formula  space group  theory  result
yttrium dioxycarbonate  Ama2, #40  DFT-r2SCAN  energy of formation -3.1 eV per atom
Ba4Ag3Sn  Pmm2, #25  DFT-r2SCAN  shear modulus 12.0 GPa; Young's modulus 30.9 GPa; Poisson ratio 0.29; density 5.49 g/cm³; hydrostatic bulk modulus 24.3 GPa; universal anisotropy index 0.14
Gd2SiBr2  P-3m1, #164  DFT-HSE06  calculated least direct gap 0.37 eV
BiMg2O4  Fd-3m, #227  DFT-r2SCAN  log moment slope with log volume 0.34; hydrostatic bulk modulus 134 GPa
MgHfPd3  Cm, #8  DFT-r2SCAN  mean interband ε2 from 800 to 2500 nm 26
RhTiF6  P-1, #2  r2SCAN+U  energy above hull 65 meV/atom; density 4.16 g/cm³
C24H26N4O14  P-1, #2  r2SCAN+SOC  valence spin splitting 0.00 meV; valence spin splitting coefficient α 0.00 eV Å; conduction spin splitting 0.00 meV; conduction spin splitting coefficient α 0.00 eV Å
LaNi5H7  P63mc, #186  DFT-r2SCAN  nearest neighbours (Ni–H) 1.59 Å; nearest neighbours (La–H) 2.54 Å
Li2Fe(SO4)2  P21/c, #14  r2SCAN+U  bulk modulus 49 GPa
Y4Bi2TeSe  P2/m  r2SCAN+rVV10  field gradient Vzz (Te) -4.85 ×10²¹ V/m²; field gradient's asymmetry (Te) 0.41; field gradient Vzz (Se) -2.58 ×10²¹ V/m²; field gradient's asymmetry (Se) 0.55
Ba4PtAu  P4/mmm, #123  DFT-r2SCAN  nearest neighbours (Ba–Pt) 3.33 Å; nearest neighbours (Ba–Au) 3.41 Å
Li4Fe3TeO12  P2, #3  r2SCAN+U  volume 10 Å³ per atom